Within ωB97M-V/C-PCM//B3LYP-D4, aqueous-phase rupture of the Al–N linkage in Al(OH)2(H2O)-NHAl(OH)2(H2O), a cluster mimicking AlN, by a pair of HF molecules (via initial addition of the incoming ligand to the metal, 1 M etchant as a preformed complex, 3 added explicit waters) (remark: this method missed its lab check; includes the metal's uptake of water; the metal may hold too few waters; forms with a further bridge, which can be much lower, were left out) is found to have a Gibbs energy change ΔG for forming the prereaction complex from the separated reactants at 25 °C of -48.9 kJ/mol, a G_rel of the 1st TS (forming Al–F bond, 25 °C, zero at separated reactants) of -25.1 kJ/mol, a relative Gibbs energy of intermediate 1 (bond intact, new group other than H2O on the metal center, 25 °C, separated reactants = 0) of -89.5 kJ/mol, a Gibbs free energy of TS2 (Al–F bond formation) relative to the separated reactants at 25 °C of -45.7 kJ/mol and a G(product complex) − G(separated reactants) at 25 °C of -156.4 kJ/mol.
Within r²SCAN-D4/SMD//B3LYP-D4, Si-Ge bond breaking by HF(aq) in SiGe modeled as a SiH2(GeH3)-GeH3 cluster (4 additional explicit H₂O, etchant at 1 mol L⁻¹, associative reaction path) (remark: this method missed its lab check) is found to have a Gibbs energy change ΔG for forming the prereaction complex from the separated reactants at 25 °C of 27.1 kJ/mol, a Gibbs free energy of the first transition state (Si-F bond formation and 2 H transfers) relative to the separated reactants at 25 °C of 67.9 kJ/mol, a Gibbs free energy of the first intermediate (adduct) relative to the separated reactants at 25 °C of 64.9 kJ/mol and a G(product complex) − G(separated reactants) at 25 °C of -25.9 kJ/mol.
Within ωB97M-V/C-PCM//B3LYP-D4, aqueous-phase Si–H bond breaking induced by the NH2O⁻ ion in the Si native-oxide model cluster Si(OSiH3)2(SiH3)–H (3 additional explicit H₂O, etchant at 1 mol L⁻¹, associative reaction path) (remark: this method missed its lab check) is found to have a Gibbs energy change ΔG for forming the prereaction complex from the separated reactants at 25 °C of 27.6 kJ/mol, a Gibbs free energy change for forming the intermediate adduct from the separated reactants at 25 °C of -25.5 kJ/mol, a Gibbs free energy ΔG at 25 °C of the second transition state, in which the Si–H bond breaks and hydrogen is transferred, referenced to infinitely separated reactants of 27.0 kJ/mol and a G(product complex) − G(separated reactants) at 25 °C of -110.6 kJ/mol.
Within PBE0-D3(BJ)/SMD//B3LYP-D4, the splitting of the germanium model compound GeH2(GeH3)-GeH3 at the Ge-Ge bond by the OH⁻ anion in water (1 additional explicit water molecule(s), etchant 1 mol/L, direct mechanism without adduct) (remark: this method missed its lab check; with so few waters the separated reactants lie too high, so the etchant seems too reactive) is found to have a Gibbs energy change ΔG for forming the prereaction complex from the separated reactants at 25 °C of 27.6 kJ/mol, a G_rel of the intermediate after bond scission and attachment of a new group to the center (25 °C, reference: separated reactants) of 54.9 kJ/mol, a relative free energy of the second transition structure (H transfer) at 25 °C, with the sum of the isolated reactants set to zero of 87.5 kJ/mol and a G(product complex) − G(separated reactants) at 25 °C of 46.7 kJ/mol.
Si–Si bond scission by OH⁻ in water for the silicon model cluster Si(SiH3)(OH)2–SiH3 (1 additional explicit water molecule(s), etchant 1 mol/L, associative pathway) was studied in ωB97M-V/SMD//B3LYP-D4 (remark: this method missed its lab check; with so few waters the separated reactants lie too high, so the etchant seems too reactive), where its Gibbs energy change ΔG for forming the prereaction complex from the separated reactants at 25 °C equals -28.7 kJ/mol, its Gibbs free energy of the first transition state (Si-O bond formation and 2 H transfers) relative to the separated reactants at 25 °C equals 13.7 kJ/mol, its Gibbs free energy of the first intermediate (adduct) relative to the separated reactants at 25 °C equals -23.1 kJ/mol, its ΔG‡ of TS2 (Si–Si scission, 25 °C) measured from the separated reactants equals -16.4 kJ/mol, its free energy of intermediate 2, with the bond cleaved and a new group on the centre, relative to the isolated reactants at 25 °C equals -51.6 kJ/mol and its ΔG(TS3, H transfer) vs. separated reactants at 25 °C equals -40.1 kJ/mol.
the aqueous cleavage of the Si-N bond of SiF3-NHCH3 (a cluster model of SiCN) by OH⁻ (3 further explicit waters, etchant at 1 mol/L, associative path) was studied in DLPNO-CCSD(T)/CBS//B3LYP-D4 plus ωB97M-V/SMD solvation (remark: this method missed its lab check), where its Gibbs energy change ΔG for forming the prereaction complex from the separated reactants at 25 °C equals 39.1 kJ/mol, its G_rel of the 1st TS (forming Si–O bond, 25 °C, zero at separated reactants) equals 41.8 kJ/mol, its Gibbs free energy of the first intermediate (adduct) relative to the separated reactants at 25 °C equals 22.8 kJ/mol, its ΔG(IM2) relative to isolated reactants (adduct, T = 25 °C) equals -63.9 kJ/mol, its Gibbs free energy of TS3 (3 H transfers) relative to the separated reactants at 25 °C equals -19.9 kJ/mol and its G_rel of the 3rd intermediate (adduct, T = 25 °C, zero at isolated reactants) equals -72.9 kJ/mol.
Within DLPNO-CCSD(T)/CBS//B3LYP-D4 plus ωB97M-V/SMD solvation, Si-N bond breaking by HF(aq) in SiCN modeled as a SiF3-N(CH3)2 cluster (3 additional explicit H₂O, etchant at 1 mol L⁻¹, associative reaction path) (remark: this method missed its lab check) is found to have a Gibbs energy change ΔG for forming the prereaction complex from the separated reactants at 25 °C of 33.1 kJ/mol, a Gibbs energy of activation for TS1 measured from the separated reactants (Si-F formation and H transfer, 25 °C) of 55.0 kJ/mol, a Gibbs free energy of the first intermediate (adduct) relative to the separated reactants at 25 °C of 24.5 kJ/mol, a ΔG(IM2) relative to isolated reactants (adduct, T = 25 °C) of -68.5 kJ/mol, a G_rel of the 3rd TS (Si-O bond-forming step, T = 25 °C, zero at separated reactants) of -53.7 kJ/mol and a G_rel of the 3rd intermediate (adduct, T = 25 °C, zero at isolated reactants) of -81.0 kJ/mol.
HF attack on the germanium model cluster GeH2(GeH3)-GeH3 with Ge–Ge bond rupture in aqueous solution (reactants plus 6 explicit H2O, etchant conc. 1 M, direct non-adduct route) was studied in r²SCAN-D4/SMD//B3LYP-D4 (remark: this method missed its lab check), where its Gibbs energy change ΔG for forming the prereaction complex from the separated reactants at 25 °C equals 23.8 kJ/mol, its relative free energy of the transition state with respect to the separated reactants, Ge-F forms, Ge-Ge breaks and H transfers, 25 °C equals 152.4 kJ/mol and its G(product complex) − G(separated reactants) at 25 °C equals 50.6 kJ/mol.